crystal & system & functional & remark & segregation energy from the ninth atomic layer to the top atomic layer, with that site's H gone to the gas as ½ H2 (negative if favourable) [eV] \\
\hline
H-saturated Si(001)-(2×1) with in-plane strain ε_xx = ε_yy = −3.0% & neutral S atom on Si's site, slab area 2.22 nm² per cell & RPBE//r²SCAN+rVV10 & r2SCAN+rVV10 missed its lab check; a carrier lies partly on the slab's underside; a state is metallic, and so sensitive to the k-mesh & -1.24 \\